Computed values

r²SCAN on r²SCAN+rVV10 geometries gives a surface Y atom (bonded to 5 O, and to Br of the adsorbate; 0.9 Å below the adsorbate-free surface's top heavy atom; one of 3 alike) beside reacted HBr (split into Br (on Y) and H (on O)) on bare (111) surface of cubic bixbyite Y2O3 (0.52 nm⁻² coverage) (remark: other products may be lower) a Bader atomic charge q(Y) in the electronic ground state of 2.20 e, a final-state partial charge on Y from Bader analysis, including the charge of the core hole of 2.50 e and a range of initial-state Y 3d5/2 core-level shifts among like atoms (max − min) of 0.16 eV.

r2SCAN predicts that Y migration by the vacancy mechanism in TaSi2 [P6222] (on Ta's site, paired with a vacancy of Ta) has a QTAIM charge of Y in the ground-state configuration of 1.36 e, a m_Y, lowest-energy state of 0 μB, a relaxation volume in the lowest-energy state of 7.1 Å3, a nearest yttrium-silicon separation in the lowest-energy state of 2.68 angstrom and a nearest yttrium-tantalum separation in the lowest-energy state of 3.22 angstrom.

r2SCAN gives Y on Ta's site in TaN [P-62m] (the lowest of the inequivalent sites) a net Bader charge of yttrium of 1.76 e, a magnetic moment on the Y atom of 0 μB, a relaxation volume ΔV_rel of 6.6 Å3, a nearest Y–N separation of 2.27 angstrom and a nearest Y–Ta separation of 2.93 angstrom.

r2SCAN predicts that Y on W's site in WSi2 [I4/mmm] has a net Bader charge of yttrium of 1.26 e, a magnetic moment on the Y atom of 0 μB, a relaxation volume ΔV_rel of 13.5 Å3, a nearest Y–Si separation of 2.68 angstrom and a nearest Y–W separation of 3.23 angstrom.

r2SCAN gives Y at the Hf position paired with a Si antisite on the Hf site in hafnon (HfSiO4) (charge -1, atom: Y with 8 O at 2.17 to 2.49 Å, part of the defect) a ground-state q_Bader(Y) of 2.28 e.